{"compound": "PdBaSe3", "space_group": "P63/mmc", "method": "PBEsol+DMFT", "calculated band gap [eV]": 0.00}